First-principles data

r2SCAN predicts that CrFe3B2 in Fmm2 has a ⟨V$_{Bader}$⟩(Cr) of 9.1 Å³, a ⟨V$_{Bader}$⟩(Fe) of 9.9 Å³ and a ⟨V$_{Bader}$⟩(B) of 8.1 Å³.
r2SCAN gives orthorhombic SrCu$_2$Zn in Pmmn a ⟨V$_{Bader}$⟩(Sr) of 21.6 Å³, a ⟨V$_{Bader}$⟩(Cu) of 19.9 Å³ and a ⟨V$_{Bader}$⟩(Zn) of 20.9 Å³.
r2SCAN gives V3Sb2 in C2/m a ⟨V$_{Bader}$⟩(V) of 12.5 Å³ and a ⟨V$_{Bader}$⟩(Sb) of 28.1 Å³.
r2SCAN gives LaCu4Si2 in Cmmm a ⟨V$_{Bader}$⟩(La) of 20.5 Å³, a ⟨V$_{Bader}$⟩(Cu) of 13.5 Å³ and a ⟨V$_{Bader}$⟩(Si) of 17.0 Å³.
r2SCAN gives rhombohedral Sc$_4$Co$_2$Pt in R$\bar{3}$m a ⟨V$_{Bader}$⟩(Sc) of 12.1 Å³, a ⟨V$_{Bader}$⟩(Co) of 25.2 Å³ and a ⟨V$_{Bader}$⟩(Pt) of 26.0 Å³.
r2SCAN+rVV10 gives C8H6N6O5 in P-1 a ⟨V$_{Bader}$⟩(C) of 9.2 Å³, a ⟨V$_{Bader}$⟩(H) of 5.5 Å³, a ⟨V$_{Bader}$⟩(O) of 15.4 Å³ and a ⟨V$_{Bader}$⟩(N) of 10.8 Å³.
r2SCAN gives Nb14WMo in Cmmm a ⟨V$_{Bader}$⟩(Nb) of 17.4 Å³, a ⟨V$_{Bader}$⟩(W) of 21.0 Å³ and a ⟨V$_{Bader}$⟩(Mo) of 19.1 Å³.
r2SCAN gives cubic CaAu$_5$ in F$\bar{4}$3m a ⟨V$_{Bader}$⟩(Ca) of 13.2 Å³ and a ⟨V$_{Bader}$⟩(Au) of 21.0 Å³.
r2SCAN gives orthorhombic Nb$_{14}$WFe in Cmmm a ⟨V$_{Bader}$⟩(Nb) of 17.3 Å³, a ⟨V$_{Bader}$⟩(W) of 20.8 Å³ and a ⟨V$_{Bader}$⟩(Fe) of 15.9 Å³.
r2SCAN predicts that cubic Nd$_6$Pd$_{13}$Zn$_4$ in Im$\bar{3}$m has a ⟨V$_{Bader}$⟩(Nd) of 19.4 Å³, a ⟨V$_{Bader}$⟩(Pd) of 20.4 Å³ and a ⟨V$_{Bader}$⟩(Zn) of 15.6 Å³.
r2SCAN gives tetragonal HfTiRuRh in P4mm a ⟨V$_{Bader}$⟩(Hf) of 12.8 Å³, a ⟨V$_{Bader}$⟩(Ti) of 9.6 Å³, a ⟨V$_{Bader}$⟩(Ru) of 20.5 Å³ and a ⟨V$_{Bader}$⟩(Rh) of 20.3 Å³.
r2SCAN gives orthorhombic Ca$_2$PdN in Cmcm a ⟨V$_{Bader}$⟩(Ca) of 13.6 Å³, a ⟨V$_{Bader}$⟩(Pd) of 28.5 Å³ and a ⟨V$_{Bader}$⟩(N) of 20.0 Å³.
r2SCAN gives tetragonal YAm$_4$N$_5$ in I4/m a ⟨V$_{Bader}$⟩(Y) of 13.4 Å³, a ⟨V$_{Bader}$⟩(Am) of 17.9 Å³ and a ⟨V$_{Bader}$⟩(N) of 13.9 Å³.
r2SCAN gives MnPd4Al3 in R-3m a ⟨V$_{Bader}$⟩(Mn) of 11.0 Å³, a ⟨V$_{Bader}$⟩(Pd) of 20.9 Å³ and a ⟨V$_{Bader}$⟩(Al) of 6.9 Å³.
r2SCAN predicts that cubic Co$_3$Rh in Pm$\bar{3}$m has a ⟨V$_{Bader}$⟩(Co) of 10.8 Å³ and a ⟨V$_{Bader}$⟩(Rh) of 15.3 Å³.
r2SCAN+rVV10 predicts that triclinic RbH$_2$TeCl$_8$ in P$\bar{1}$ has a ⟨V$_{Bader}$⟩(Rb) of 29.0 Å³, a ⟨V$_{Bader}$⟩(H) of 3.8 Å³, a ⟨V$_{Bader}$⟩(Te) of 15.0 Å³ and a ⟨V$_{Bader}$⟩(Cl) of 32.1 Å³.
r2SCAN gives orthorhombic ScFeIr in Imma a ⟨V$_{Bader}$⟩(Sc) of 10.7 Å³, a ⟨V$_{Bader}$⟩(Fe) of 13.3 Å³ and a ⟨V$_{Bader}$⟩(Ir) of 23.0 Å³.
r2SCAN+rVV10 predicts that tetragonal Rb$_2$YbBr$_4$ in I4/mmm has a ⟨V$_{Bader}$⟩(Rb) of 31.3 Å³, a ⟨V$_{Bader}$⟩(Yb) of 16.0 Å³ and a ⟨V$_{Bader}$⟩(Br) of 43.5 Å³.
r2SCAN+U predicts that triclinic Li$_3$Co(BO$_3$)$_2$ in P$\bar{1}$ has a ⟨V$_{Bader}$⟩(Li) of 3.0 Å³, a ⟨V$_{Bader}$⟩(Co) of 9.6 Å³, a ⟨V$_{Bader}$⟩(B) of 1.5 Å³ and a ⟨V$_{Bader}$⟩(O) of 15.8 Å³.
r2SCAN predicts that Sr3Ce2ZrN6 in C2/m has a ⟨V$_{Bader}$⟩(Sr) of 17.1 Å³, a ⟨V$_{Bader}$⟩(Ce) of 16.8 Å³, a ⟨V$_{Bader}$⟩(Zr) of 11.8 Å³ and a ⟨V$_{Bader}$⟩(N) of 16.3 Å³.
r2SCAN gives CaLaMg4Ir2 in Amm2 a ⟨V$_{Bader}$⟩(Ca) of 15.3 Å³, a ⟨V$_{Bader}$⟩(La) of 25.9 Å³, a ⟨V$_{Bader}$⟩(Mg) of 11.2 Å³ and a ⟨V$_{Bader}$⟩(Ir) of 47.3 Å³.
r2SCAN gives orthorhombic CaRhCu in Imma a ⟨V$_{Bader}$⟩(Ca) of 12.9 Å³, a ⟨V$_{Bader}$⟩(Rh) of 22.0 Å³ and a ⟨V$_{Bader}$⟩(Cu) of 16.0 Å³.
r2SCAN predicts that tetragonal Sr$_2$AgIn$_3$Sn$_4$ in P$\bar{4}$m2 has a ⟨V$_{Bader}$⟩(Sr) of 23.2 Å³, a ⟨V$_{Bader}$⟩(Ag) of 26.8 Å³, a ⟨V$_{Bader}$⟩(In) of 28.6 Å³ and a ⟨V$_{Bader}$⟩(Sn) of 33.9 Å³.
r2SCAN gives L12 Pt$_3$Pb a ⟨V$_{Bader}$⟩(Pt) of 17.6 Å³ and a ⟨V$_{Bader}$⟩(Pb) of 15.8 Å³.